Calculated properties

formula, system, functional, remark, result
non-crystalline In-Zn oxide of metal composition In:Zn = 1:2, "O atom (bonded to 1 In and 3 Zn; 3.49 Å from the defect) at interstitial H (charge +1; as a hydroxyl; nearest metals Zn at 2.5 Å, Zn at 2.6 Å, In at 2.6 Å, In at 2.6 Å and Zn at 2.8 Å)", DFT-r2SCAN, "not checked against measurements; a learned potential made the glass; without the cell's charged background, about 0.2 eV higher per unit of positive charge; with the core hole its sign may differ", initial-state O 1s binding-energy shift (relative to its element's mean in the defect-free film) 0.17 eV; initial-state O 1s binding-energy shift (relative to the same atom without the defect) 0.09 eV
amorphous InGaZnO4 (a-InGaZnO4), "O atom (bonded to 1 Ga and 2 Zn; to 1 In, 1 Ga and 2 Zn without the defect; 3.21 Å from the defect) at an O vacancy holding one H (charge -1; as H on metal; the missing O was bonded to 3 In and 1 Zn; nearest metals Zn at 1.5 Å, Zn at 1.7 Å, Zn at 1.8 Å, Zn at 2.4 Å and Zn at 3.2 Å)", DFT-r2SCAN, "not checked against measurements; a learned potential made the glass; metals trap two of the electrons, and in HSE06 such forms are almost never as stable as charge +1; includes a lasting rearrangement of the glass; without the cell's charged background, about 0.2 eV higher per unit of positive charge; with the core hole its sign may differ", initial-state O 1s binding-energy shift (relative to its element's mean in the defect-free film) 0.06 eV; initial-state O 1s binding-energy shift (relative to the same atom without the defect) -0.40 eV
amorphous phase of In-Ga-Zn-O with 1:3:6 cation stoichiometry, "O atom (bonded to 3 Zn; 2.57 Å from the defect) at interstitial H (charge -1; as a hydroxyl; nearest metals Zn at 2.4 Å, Zn at 2.4 Å, In at 2.6 Å, Zn at 2.7 Å and Zn at 2.7 Å)", DFT-r2SCAN, "not checked against measurements; a learned potential made the glass; metals trap two of the electrons, and in HSE06 such forms are almost never as stable as charge +1; without the cell's charged background, about 0.2 eV higher per unit of positive charge; with the core hole its sign may differ", initial-state O 1s binding-energy shift (relative to its element's mean in the defect-free film) -0.62 eV; initial-state O 1s binding-energy shift (relative to the same atom without the defect) -0.33 eV
amorphous Ga2O3 (a-Ga2O3), "O atom (bonded to 3 Ga; 2.80 Å from the defect) at interstitial H (charge +1; as a hydroxyl; nearest metals Ga at 2.3 Å, Ga at 2.6 Å, Ga at 2.7 Å, Ga at 2.8 Å and Ga at 2.9 Å)", DFT-r2SCAN, "not checked against measurements; a learned potential made the glass; includes a lasting rearrangement of the glass; without the cell's charged background, about 0.2 eV higher per unit of positive charge; with the core hole its sign may differ", initial-state O 1s binding-energy shift (relative to its element's mean in the defect-free film) 0.01 eV; initial-state O 1s binding-energy shift (relative to the same atom without the defect) 0.04 eV
amorphous In2O3, "O atom (bonded to 3 In; 3.08 Å from the defect) (the higher in shift of 2 such) at an O vacancy holding one H (charge -1; as H on metal; the missing O was bonded to 3 In; nearest metals In at 2.1 Å, In at 2.4 Å, In at 2.5 Å, In at 3.2 Å and In at 3.6 Å)", DFT-r2SCAN, "not checked against measurements; a learned potential made the glass; it may ionize in a larger cell; metals trap two of the electrons, and in HSE06 such forms are almost never as stable as charge +1; includes a lasting rearrangement of the glass; without the cell's charged background, about 0.2 eV higher per unit of positive charge; with the core hole its sign may differ", initial-state O 1s binding-energy shift (relative to its element's mean in the defect-free film) -0.15 eV; initial-state O 1s binding-energy shift (relative to the same atom without the defect) -0.38 eV
amorphous In-Ga-Zn oxide (In:Ga:Zn = 1:1:2), "O atom (bonded to 1 Ga and 3 Zn; 2.82 Å from the defect) at an O vacancy holding one H (charge +1; as H on metal; the missing O was bonded to 2 Ga and 1 Zn; nearest metals Ga at 1.7 Å, Ga at 1.9 Å, Zn at 2.0 Å, In at 3.2 Å and Zn at 3.4 Å)", DFT-r2SCAN, "not checked against measurements; a learned potential made the glass; without the cell's charged background, about 0.2 eV higher per unit of positive charge; with the core hole its sign may differ", initial-state O 1s binding-energy shift (relative to its element's mean in the defect-free film) 0.31 eV; initial-state O 1s binding-energy shift (relative to the same atom without the defect) 0.39 eV
amorphous phase of In-Ga-Zn-O with 4:2:3 cation stoichiometry, "O atom (bonded to 2 In and 1 Ga; 2.74 Å from the defect) at an O vacancy (charge 0; the missing O was bonded to 1 In and 2 Ga; nearest metals Ga at 1.5 Å, In at 1.7 Å, Ga at 2.9 Å, In at 3.0 Å and Zn at 3.2 Å)", DFT-r2SCAN, not checked against measurements; a learned potential made the glass; with the core hole its sign may differ, initial-state O 1s binding-energy shift (relative to its element's mean in the defect-free film) -0.55 eV; initial-state O 1s binding-energy shift (relative to the same atom without the defect) 0.08 eV
non-crystalline In-Ga oxide of metal composition In:Ga = 3:1, "O atom (bonded to 2 In and 1 Ga; 3.56 Å from the defect) at an O vacancy (charge 0; the missing O was bonded to 2 In and 1 Ga; nearest metals Ga at 1.6 Å, In at 2.0 Å, In at 2.6 Å, In at 2.9 Å and In at 3.7 Å)", DFT-r2SCAN, not checked against measurements; a learned potential made the glass; with the core hole its sign may differ, initial-state O 1s binding-energy shift (relative to its element's mean in the defect-free film) -0.13 eV; initial-state O 1s binding-energy shift (relative to the same atom without the defect) 0.06 eV
amorphous In-Ga-Zn oxide (In:Ga:Zn = 2:3:1), "O atom (bonded to 3 In and 1 Ga; 2.52 Å from the defect) at an O vacancy holding one H (charge -1; as H on metal; the missing O was bonded to 1 In and 2 Ga; nearest metals Ga at 2.0 Å, In at 2.1 Å, Ga at 2.2 Å, Ga at 2.6 Å and Ga at 3.4 Å)", DFT-r2SCAN, "not checked against measurements; a learned potential made the glass; it may ionize in a larger cell; metals trap two of the electrons, and in HSE06 such forms are almost never as stable as charge +1; without the cell's charged background, about 0.2 eV higher per unit of positive charge; with the core hole its sign may differ", initial-state O 1s binding-energy shift (relative to its element's mean in the defect-free film) -0.15 eV; initial-state O 1s binding-energy shift (relative to the same atom without the defect) -0.21 eV
amorphous phase of In-Ga-Zn-O with 1:3:2 cation stoichiometry, "O atom (bonded to 2 Ga and 1 Zn; 3.72 Å from the defect) at interstitial H (charge -1; as a hydroxyl; nearest metals Zn at 2.4 Å, In at 2.7 Å, Ga at 2.7 Å, Zn at 2.7 Å and In at 2.8 Å)", DFT-r2SCAN, "not checked against measurements; a learned potential made the glass; metals trap two of the electrons, and in HSE06 such forms are almost never as stable as charge +1; includes a lasting rearrangement of the glass; without the cell's charged background, about 0.2 eV higher per unit of positive charge; with the core hole its sign may differ", initial-state O 1s binding-energy shift (relative to its element's mean in the defect-free film) -0.51 eV; initial-state O 1s binding-energy shift (relative to the same atom without the defect) -0.16 eV
amorphous phase of In-Ga-Zn-O with 2:1:1 cation stoichiometry, "O atom (bonded to 3 In; 3.11 Å from the defect) at an O vacancy holding one H (charge -1; as H on metal; the missing O was bonded to 3 In and 1 Ga; nearest metals In at 1.8 Å, In at 2.4 Å, Ga at 2.6 Å, In at 3.5 Å and In at 3.6 Å)", DFT-r2SCAN, "not checked against measurements; a learned potential made the glass; it may ionize in a larger cell; metals trap two of the electrons, and in HSE06 such forms are almost never as stable as charge +1; includes a lasting rearrangement of the glass; without the cell's charged background, about 0.2 eV higher per unit of positive charge; with the core hole its sign may differ", initial-state O 1s binding-energy shift (relative to its element's mean in the defect-free film) -0.60 eV; initial-state O 1s binding-energy shift (relative to the same atom without the defect) -0.09 eV
non-crystalline In-Ga oxide of metal composition In:Ga = 1:2, "O atom (bonded to 1 In and 2 Ga; 3.21 Å from the defect) at an O vacancy (charge +2; the missing O was bonded to 1 In and 2 Ga; nearest metals Ga at 1.8 Å, Ga at 2.2 Å, In at 2.7 Å, Ga at 3.5 Å and Ga at 3.5 Å)", DFT-r2SCAN, "not checked against measurements; a learned potential made the glass; includes a lasting rearrangement of the glass; without the cell's charged background, about 0.2 eV higher per unit of positive charge; with the core hole its sign may differ", initial-state O 1s binding-energy shift (relative to its element's mean in the defect-free film) 0.08 eV; initial-state O 1s binding-energy shift (relative to the same atom without the defect) -0.21 eV
amorphous phase of In-Ga-Zn-O with 3:1:2 cation stoichiometry, "O atom (bonded to 2 In and 2 Zn; 1.90 Å from the defect) at interstitial H (charge -1; as a hydroxyl; nearest metals Zn at 2.3 Å, Zn at 2.5 Å, In at 2.6 Å, In at 2.6 Å and In at 2.9 Å)", DFT-r2SCAN, "not checked against measurements; a learned potential made the glass; it may ionize in a larger cell; metals trap two of the electrons, and in HSE06 such forms are almost never as stable as charge +1; without the cell's charged background, about 0.2 eV higher per unit of positive charge; with the core hole its sign may differ", initial-state O 1s binding-energy shift (relative to its element's mean in the defect-free film) 0.45 eV; initial-state O 1s binding-energy shift (relative to the same atom without the defect) 0.30 eV
amorphous phase of In-Ga-Zn-O with 4:1:1 cation stoichiometry, "O atom (bonded to 3 In and 1 Ga; 2.52 Å from the defect) at interstitial H (charge -1; as H on metal; nearest metals Zn at 1.8 Å, In at 1.8 Å, In at 2.8 Å, Ga at 2.9 Å and In at 3.0 Å)", DFT-r2SCAN, "not checked against measurements; a learned potential made the glass; usually not the lowest form at this charge; without the cell's charged background, about 0.2 eV higher per unit of positive charge; with the core hole its sign may differ", initial-state O 1s binding-energy shift (relative to its element's mean in the defect-free film) 0.65 eV; initial-state O 1s binding-energy shift (relative to the same atom without the defect) -0.10 eV
amorphous In-Ga-Zn oxide (In:Ga:Zn = 3:2:1), "O atom (bonded to 2 In and 2 Zn; 3.18 Å from the defect) at an O vacancy holding two H (charge +2; as one H on metal and a hydroxyl; the missing O was bonded to 2 In, 1 Ga and 1 Zn; nearest metals Ga at 1.9 Å, Zn at 2.4 Å, In at 2.7 Å, In at 3.0 Å and In at 3.7 Å)", DFT-r2SCAN, "not checked against measurements; a learned potential made the glass; without the cell's charged background, about 0.2 eV higher per unit of positive charge; with the core hole its sign may differ", initial-state O 1s binding-energy shift (relative to its element's mean in the defect-free film) 0.51 eV; initial-state O 1s binding-energy shift (relative to the same atom without the defect) 0.15 eV
non-crystalline Ga-Zn oxide of metal composition Ga:Zn = 2:1, "O atom (bonded to 3 Zn; 2.01 Å from the defect) at interstitial H (charge +1; as a hydroxyl; nearest metals Ga at 2.4 Å, Ga at 2.5 Å, Zn at 2.8 Å, Zn at 2.9 Å and Zn at 3.3 Å)", DFT-r2SCAN, "not checked against measurements; a learned potential made the glass; includes a lasting rearrangement of the glass; without the cell's charged background, about 0.2 eV higher per unit of positive charge; with the core hole its sign may differ", initial-state O 1s binding-energy shift (relative to its element's mean in the defect-free film) -0.69 eV; initial-state O 1s binding-energy shift (relative to the same atom without the defect) 0.54 eV
amorphous phase of In-Ga-Zn-O with 3:1:1 cation stoichiometry, "O atom (bonded to 2 In and 1 Ga; 2.72 Å from the defect) at an O vacancy holding one H (charge -1; as H on metal; the missing O was bonded to 3 In and 1 Ga; nearest metals Ga at 1.4 Å, In at 2.0 Å, In at 2.5 Å, In at 3.6 Å and Ga at 3.9 Å)", DFT-r2SCAN, "not checked against measurements; a learned potential made the glass; metals trap two of the electrons, and in HSE06 such forms are almost never as stable as charge +1; without the cell's charged background, about 0.2 eV higher per unit of positive charge; with the core hole its sign may differ", initial-state O 1s binding-energy shift (relative to its element's mean in the defect-free film) -0.15 eV; initial-state O 1s binding-energy shift (relative to the same atom without the defect) -0.10 eV
non-crystalline In-Zn oxide of metal composition In:Zn = 1:3, "O atom (bonded to 1 In and 3 Zn; 3.40 Å from the defect) at an O vacancy holding two H (charge +2; as one H on metal and a hydroxyl; the missing O was bonded to 3 In and 1 Zn; nearest metals Zn at 2.1 Å, In at 2.1 Å, In at 2.2 Å, In at 2.7 Å and Zn at 2.8 Å)", DFT-r2SCAN, "not checked against measurements; a learned potential made the glass; without the cell's charged background, about 0.2 eV higher per unit of positive charge; with the core hole its sign may differ", initial-state O 1s binding-energy shift (relative to its element's mean in the defect-free film) 0.36 eV; initial-state O 1s binding-energy shift (relative to the same atom without the defect) 0.17 eV
non-crystalline In-Zn oxide of metal composition In:Zn = 1:1, "O atom (bonded to 2 In and 3 Zn; 3.11 Å from the defect) at interstitial H (charge -1; as H on metal; nearest metals Zn at 1.6 Å, Zn at 1.8 Å, In at 2.6 Å, In at 2.8 Å and Zn at 3.2 Å)", DFT-r2SCAN, "not checked against measurements; a learned potential made the glass; usually not the lowest form at this charge; includes a lasting rearrangement of the glass; without the cell's charged background, about 0.2 eV higher per unit of positive charge; with the core hole its sign may differ", initial-state O 1s binding-energy shift (relative to its element's mean in the defect-free film) 0.14 eV; initial-state O 1s binding-energy shift (relative to the same atom without the defect) 0.10 eV
amorphous phase of In-Ga-Zn-O with 2:1:3 cation stoichiometry, "O atom (bonded to 2 In and 2 Ga; 3.59 Å from the defect) at an O vacancy holding one H (charge +1; as H on metal; the missing O was bonded to 2 In, 1 Ga and 1 Zn; nearest metals In at 2.1 Å, In at 2.3 Å, Ga at 2.3 Å, Zn at 3.0 Å and Zn at 3.4 Å)", DFT-r2SCAN, "not checked against measurements; a learned potential made the glass; without the cell's charged background, about 0.2 eV higher per unit of positive charge; with the core hole its sign may differ", initial-state O 1s binding-energy shift (relative to its element's mean in the defect-free film) -0.15 eV; initial-state O 1s binding-energy shift (relative to the same atom without the defect) 0.07 eV
non-crystalline Ga-Zn oxide of metal composition Ga:Zn = 1:5, "O atom (bonded to 4 Zn; 3.47 Å from the defect) at an O vacancy (charge 0; the missing O was bonded to 1 Ga and 3 Zn; nearest metals Zn at 1.3 Å, Zn at 1.6 Å, Zn at 1.8 Å, Ga at 2.3 Å and Zn at 3.3 Å)", DFT-r2SCAN, not checked against measurements; a learned potential made the glass; with the core hole its sign may differ, initial-state O 1s binding-energy shift (relative to its element's mean in the defect-free film) -0.17 eV; initial-state O 1s binding-energy shift (relative to the same atom without the defect) -0.12 eV
non-crystalline In-Ga oxide of metal composition In:Ga = 1:1, "O atom (neighbours Ga at 1.82 Å (which has 4 O), Ga at 2.05 Å (5 O), In at 2.19 Å (5 O); 2.48 Å from the defect) at an O vacancy holding one H (charge -1; as H on metal; the missing O was bonded to 1 In and 2 Ga; nearest metals In at 1.5 Å, Ga at 1.7 Å, Ga at 2.7 Å, Ga at 3.5 Å and In at 3.7 Å)", DFT-r2SCAN, "not checked against measurements; a learned potential made the glass; metals trap two of the electrons, and in HSE06 such forms are almost never as stable as charge +1; without the cell's charged background, about 0.2 eV higher per unit of positive charge; with the core hole its sign may differ", initial-state O 1s binding-energy shift (relative to its element's mean in the defect-free film) -0.51 eV; initial-state O 1s binding-energy shift (relative to the same atom without the defect) -0.78 eV
amorphous HfO2 and amorphous SiO2 between TiN(001) electrodes with 1.7 more O per nm², model's only O atom bonded to two Si and one Hf in the amorphous HfO2 in a stack, PBEsol on r2SCAN geometries, atoms' shifts narrowly missed their lab check; one small model of the interface; the shift's zero is unsure by a few tenths of an eV, initial-state O 1s binding-energy shift (relative to the mean line 3 to 5.5 Å from the metal in the amorphous HfO2) 1.29 eV
non-crystalline Ga-Zn oxide of metal composition Ga:Zn = 5:1, "O atom (bonded to 3 Ga; 3.44 Å from the defect) at interstitial H (charge -1; as a hydroxyl; nearest metals Ga at 2.4 Å, Ga at 2.6 Å, Ga at 2.6 Å, Ga at 2.8 Å and Zn at 2.8 Å)", DFT-r2SCAN, "not checked against measurements; a learned potential made the glass; it may ionize in a larger cell; metals trap two of the electrons, and in HSE06 such forms are almost never as stable as charge +1; includes a lasting rearrangement of the glass; without the cell's charged background, about 0.2 eV higher per unit of positive charge; with the core hole its sign may differ", initial-state O 1s binding-energy shift (relative to its element's mean in the defect-free film) -0.19 eV; initial-state O 1s binding-energy shift (relative to the same atom without the defect) 0.08 eV
non-crystalline In-Zn oxide of metal composition In:Zn = 2:1, "O atom (bonded to 2 In and 1 Zn; to 3 In and 1 Zn without the defect; 3.19 Å from the defect) at an O vacancy (charge 0; the missing O was bonded to 3 In and 1 Zn; nearest metals In at 1.7 Å, Zn at 1.8 Å, In at 2.2 Å, In at 3.0 Å and In at 3.3 Å)", DFT-r2SCAN, not checked against measurements; a learned potential made the glass; it may ionize in a larger cell; with the core hole its sign may differ, initial-state O 1s binding-energy shift (relative to its element's mean in the defect-free film) -0.23 eV; initial-state O 1s binding-energy shift (relative to the same atom without the defect) 0.01 eV
amorphous phase of In-Ga-Zn-O with 1:2:1 cation stoichiometry, "O atom (of a hydroxyl; neighbours Zn at 1.91 Å (which has 5 O), Ga at 2.02 Å (5 O); H at 0.967 Å; 0.97 Å from the defect) at interstitial H (charge -1; as a hydroxyl; nearest metals Zn at 2.3 Å, Ga at 2.4 Å, Zn at 2.9 Å, In at 2.9 Å and Ga at 3.0 Å)", DFT-r2SCAN, "not checked against measurements; a learned potential made the glass; metals trap two of the electrons, and in HSE06 such forms are almost never as stable as charge +1; includes a lasting rearrangement of the glass; without the cell's charged background, about 0.2 eV higher per unit of positive charge; with the core hole its sign may differ", initial-state O 1s binding-energy shift (relative to its element's mean in the defect-free film) 0.28 eV; initial-state O 1s binding-energy shift (relative to the same atom without the defect) 0.43 eV